Calculated properties

Task: estimate the r2SCAN+rVV10 result for NiSeS in P3m1.
Answer: plasma frequency 4.02 eV, rms Fermi velocity 4.99 ×10⁵ m/s, resistivity times mean free path 16.0 ×10⁻¹⁶ Ω m², lowest plasma frequency 4.01 eV, highest plasma frequency 4.04 eV and resistivity times mean free path along best axis 15.2 ×10⁻¹⁶ Ω m²

Task: estimate the r²SCAN result for Pd3Zr2Mg in P-3m1, trigonal.
Answer: plasma frequency 3.62 eV, rms Fermi velocity 3.52 ×10⁵ m/s, resistivity times mean free path 14.3 ×10⁻¹⁶ Ω m², lowest plasma frequency 3.55 eV, highest plasma frequency 3.77 eV and resistivity times mean free path along best axis 13.5 ×10⁻¹⁶ Ω m²

Task: estimate the r²SCAN result for VScB4 in P6/mmm, hexagonal.
Answer: plasma frequency 3.86 eV, rms Fermi velocity 4.83 ×10⁵ m/s, resistivity times mean free path 17.1 ×10⁻¹⁶ Ω m², lowest plasma frequency 2.87 eV, highest plasma frequency 4.27 eV and resistivity times mean free path along best axis 13.8 ×10⁻¹⁶ Ω m²

Q: What does r²SCAN give for Zr2HfC3 in C2/m, monoclinic?
A: The plasma frequency is 3.33 eV, the rms Fermi velocity is 6.59 ×10⁵ m/s, the resistivity times mean free path is 31.2 ×10⁻¹⁶ Ω m², the lowest plasma frequency is 3.30 eV, the highest plasma frequency is 3.38 eV and the resistivity times mean free path along best axis is 30.8 ×10⁻¹⁶ Ω m².